Simulation summary

monoclinic Li4 O5 Se1 (space group C2/c), lithium-site iron (FeLi), 8f (0.2, 0.34, 0.15), growth conditions giving the lowest defect formation energy; r²SCAN with HSE06 band edges (remark: further charges may be stable); defect formation enthalpy with the Fermi energy at midgap: 2.83 eV
orthorhombic ordered Mg0.5Zn0.5Se (space group Pna2_1), magnesium-site aluminum (AlMg), growth conditions most conducive to defect formation; r²SCAN+rVV10 with HSE06 band edges; defect formation enthalpy with the Fermi energy at midgap: -0.25 eV
tetragonal Al3 As2 Cu1 Se2 (space group P-4m2), selenium vacancy (VSe), growth conditions most conducive to defect formation; r²SCAN with HSE06 band edges; defect formation enthalpy with the Fermi energy at midgap: 2.53 eV
rock-salt CaO (space group Fm-3m), calcium-site cobalt (CoCa), growth conditions most conducive to defect formation; r²SCAN with HSE06 band edges; defect formation enthalpy with the Fermi energy at midgap: 0.92 eV
monoclinic Mg3 Se2 Te1 (space group Cc), hydrogen at an interstitial site (H_i), growth conditions most conducive to defect formation; r²SCAN+rVV10 with HSE06 band edges; defect formation enthalpy with the Fermi energy at midgap: 1.88 eV
Ca5Ga6O14 (space group Cmc21), interstitial H, in the growth that favours it most; r²SCAN with HSE06 band edges; defect formation enthalpy with the Fermi energy at midgap: 0.00 eV
hexagonal N2 W1 Zn1 (space group P6_3/mmc), nitrogen on the tungsten site (NW), reservoirs: phases into which the host would decompose; r²SCAN with HSE06 band edges; defect formation enthalpy with the Fermi energy at midgap: 7.03 eV
orthorhombic ordered Hg0.5Cd0.5Te (space group Pmn2_1), cadmium self-interstitial (Cd_i), growth conditions most conducive to defect formation; r²SCAN+rVV10 with HSE06 band edges (remark: further charges may be stable); defect formation enthalpy with the Fermi energy at midgap: 1.35 eV
LiBa2ReN4 (space group P21/m), Mg on Li's site, in the growth that favours it most; r²SCAN with HSE06 band edges; defect formation enthalpy with the Fermi energy at midgap: -1.05 eV
monoclinic Ba2 P2 Se6 (space group P2_1/c), hydrogen at an interstitial site (H_i), growth conditions most conducive to defect formation; r²SCAN+rVV10 with HSE06 band edges (remark: further charges may be stable); defect formation enthalpy with the Fermi energy at midgap: 1.86 eV
wurtzite-derived Mg2SbN3, magnesium-site vanadium, reservoirs: phases into which the host would decompose; r²SCAN with HSE06 band edges (remark: further charges may be stable); defect formation enthalpy with the Fermi energy at midgap: 2.10 eV
Mg3CdTe4 (space group P-4m2), F on Te's site, site 2g at 0 0.5 0.63, in the growth that favours it most; r²SCAN+rVV10 with HSE06 band edges; defect formation enthalpy with the Fermi energy at midgap: 1.59 eV
pyrochlore Y2Ge2O7 (space group Fd-3m), Y vacancy, in the growth that favours it most; r²SCAN with HSE06 band edges; defect formation enthalpy with the Fermi energy at midgap: 1.98 eV
Hg2(AsO4)F (space group C2/c), Li on Hg's site, site 8f at 0.15 0.39 0.84, in equilibrium with the phases into which the crystal would decompose; r²SCAN with HSE06 band edges (remark: further charges may be stable); defect formation enthalpy with the Fermi energy at midgap: 1.45 eV
type-II clathrate Ge (space group Fd-3m), single vacancy (VGe), 8a position (0.12, 0.12, 0.12), optimal growth conditions for forming this defect; r²SCAN with HSE06 band edges (remark: In silicon so small a cell misses the pairing of the vacancy's bonds, so +1 comes out stable, which it isn't, and in r2SCAN the levels were 0.4 eV off); defect formation enthalpy with the Fermi energy at midgap: 3.30 eV
rhombohedral Ag3 F6 Na3 O6 W2 (space group R-3), oxygen-site nitrogen (NO), reservoirs: phases into which the host would decompose; r²SCAN with HSE06 band edges; defect formation enthalpy with the Fermi energy at midgap: 3.73 eV